First-principles data

Q: What does PBE give for Ge6SSe2Te3 in C2 (remark: doubtful: the gap is so narrow that the bands may be inverted)?
A: The electron band mass is 0.16 m_e.

Task: estimate the GLLB-SC result for ZrSiC2 in P3m1.
Answer: electron band mass 0.61 m_e

Task: estimate the LDA result for WMo₃S₈ in Imm2 (+2.4% biaxial (010) strain at constant perpendicular cell length).
Answer: electron band mass 0.61 m_e

Q: What does PBE give for Si₉Ge₃N₁₆ in P1?
A: The electron band mass is 0.50 m_e.

Q: What does PBEsol+U give for Ba₃HfZr₂O₉ in Cmmm?
A: The electron band mass is 0.47 m_e.

Task: estimate the r2SCAN result for Li5SbO in F-43m (on the lattice of Li5BiO).
Answer: electron band mass 0.17 m_e

Task: estimate the rev-vdW-DF2 result for Al₃B₅N₈ in Pmm2.
Answer: electron band mass 0.67 m_e

Q: What does PBEsol give for Sc₂AlN₃ in Immm (+1% biaxial (001) strain at constant perpendicular cell length) (remark: doubtful)?
A: The electron band mass is 0.30 m_e.

Q: What does PBEsol give for ZrGeSi₂O₈ in P1?
A: The electron band mass is 0.75 m_e.

Q: What does PBE+D4 give for InGa₃Al₂N₆ in P3m1 (+2.25% biaxial (0001) strain at constant perpendicular cell length)?
A: The electron band mass is 0.16 m_e.

Q: What does GFN1-xTB (tight binding) give for B2NP in Amm2 (at 3 GPa)?
A: The electron band mass is 0.59 m_e.

Task: estimate the PBE result for Cu₄HfS₄ in I-42m.
Answer: electron band mass 0.34 m_e

Q: What does WC give for GeBi₃SbS₇ in P3m1?
A: The electron band mass is 0.22 m_e.

Q: What does AM05 give for YGaAl₂O₆ in R32?
A: The electron band mass is 0.36 m_e.

Task: estimate the LDA result for HfZr₂TiO₈ in Pm (uniaxial strain ∥ [001]: +1%).
Answer: electron band mass 1.08 m_e

Q: What does r2SCAN give for BiSbO4 in Cmmm (on the lattice of BiVO4)?
A: The electron band mass is 0.58 m_e.

Task: estimate the PBE result for W₃TeO₁₂ in Pmmm (remark: doubtful).
Answer: electron band mass 1.16 m_e

Task: estimate the rSCAN result for Pb2HgS3 in P-3m1.
Answer: electron band mass 0.18 m_e

Q: What does mBJ give for InGa₃N₄ in P3m1?
A: The electron band mass is 0.21 m_e.

Task: estimate the PBEsol result for Lu₂LaAlO₆ in I4/m.
Answer: electron band mass 0.34 m_e

Q: What does PBEsol give for In₇P₆As in R3m (remark: doubtful: the gap is so narrow that the bands may be inverted)?
A: The electron band mass is 0.03 m_e.

Q: What does r2SCAN give for PbHgS₂ in P-4m2?
A: The electron band mass is 0.28 m_e.

Task: estimate the PBE result for PbHfO₂S in P4/mmm (3 GPa).
Answer: electron band mass 0.18 m_e

Task: estimate the LDA result for CsCdClI₂ in Pmmm ((010)-plane biaxial strain: -0.5%) (remark: doubtful).
Answer: electron band mass 0.23 m_e